First-principles data

SrPdNiAl5 [Imm2] by GGA-PBEsol => formation energy -0.56 eV atom⁻¹
silver indium selenide Ag3InSe2 [R32, #155] by r2SCAN-L (remark: doubtful: it includes the strain energy of another functional's geometry) => formation energy -0.09 eV atom⁻¹
magnesium cerium nickel phosphide MgCeNi2P2 [P-3m1, #164] by RPA@r2SCAN => formation energy -0.96 eV atom⁻¹
titanium zirconium carbide TiZr5C6 [C2/m, #12] by HSE (remark: doubtful: it includes the strain energy of another functional's geometry) => formation energy -0.97 eV atom⁻¹
Mg3Au2Zn intermetallic [Cmmm, #65] by r²SCAN => formation energy -0.46 eV atom⁻¹
Pb3In2Zn2P4 [P-3m1] by AM05 (remark: doubtful: it includes the strain energy of another functional's geometry) => formation energy -0.05 eV atom⁻¹
Eu2STe [Pmc21] by GGA-PBEsol => formation energy -1.79 eV atom⁻¹
Al5As2Sb3 [C2, #5] by MACE-MPA-0+D3(BJ) (machine-learned potential) => formation energy -0.20 eV atom⁻¹
Li3LaAg4 [R-3m] by GGA-PBEsol => formation energy -0.17 eV atom⁻¹
gadolinium silver sulfide GdAgS2 [I41md, #109] by r²SCAN => formation energy -1.53 eV atom⁻¹
CdHg2ZnTe4 [I-4] by SG4 => formation energy -0.23 eV atom⁻¹
cubic Br3CsPb [Pm-3m, #221] by r²SCAN => formation energy -1.60 eV atom⁻¹
Cd2SnGeP2As2 [C2] by vdW-DF-C09 => formation energy -0.04 eV atom⁻¹
cesium calcium bismuth oxide CsCa2BiO5 [Immm, #71] by MACE-MPA-0 (machine-learned potential) => formation energy -2.06 eV atom⁻¹
Hf4Ru5Li intermetallic [P4/mmm, #123] by r2SCAN+SOC => formation energy -0.60 eV atom⁻¹
NaLiTiF6 [P312] by WC => formation energy -3.18 eV atom⁻¹
GdMnTiSn2 intermetallic [I-4m2, #119] by GGA-PBEsol (remark: not the ground state; doubtful) => formation energy -0.31 eV atom⁻¹
Al6N5Sb [R3] by HSE => formation energy -0.91 eV atom⁻¹
Hf4ZrSe5Te5 [P3m1] by r2SCAN+rVV10 => formation energy -1.26 eV atom⁻¹
CaPdIn4 intermetallic [Cmcm, #63] by BEEF-vdW (remark: doubtful: it includes the strain energy of another functional's geometry) => formation energy -0.38 eV atom⁻¹
Cs2TlRhCl6 [Fm-3m] by PET-OMAD-S+D3(BJ) (machine-learned potential) => formation energy -1.41 eV atom⁻¹
MgLa2PbO6 [R-3] by GGA-PBEsol => formation energy -2.61 eV atom⁻¹
scandium silver selenide ScAgSe2 [P3m1, #156] by r²SCAN => formation energy -1.27 eV atom⁻¹
ScAl5B2N8 [P3m1] by WC (remark: doubtful: it includes the strain energy of another functional's geometry) => formation energy -1.39 eV atom⁻¹
YAg2In2 intermetallic [I4/mmm, #139] by GGA-PBEsol => formation energy -0.25 eV atom⁻¹
Al2InPtSn2Sr3 [Amm2, #38] by r²SCAN => formation energy -0.66 eV atom⁻¹
Ba4Mg3Al intermetallic [P4/mmm, #123] by r2SCAN+SOC => formation energy -0.06 eV atom⁻¹
C5H12Te4 [I-4, #82] by rVV10 => formation energy 0.08 eV atom⁻¹
zinc cadmium tin oxide ZnCdSn2O6 [R3, #146] by revTPSS (remark: doubtful: it includes the strain energy of another functional's geometry) => formation energy -1.55 eV atom⁻¹
lutetium nitride Lu2N [P63mc, #186] by GGA-PBEsol => formation energy -1.21 eV atom⁻¹
CoNi5 intermetallic [P-62m, #189] by SevenNet-0 (machine-learned potential) => formation energy 0.03 eV atom⁻¹
lithium molybdenum sulfide Li2MoS4 [I-42m, #121] by vdW-DF2 => formation energy -1.23 eV atom⁻¹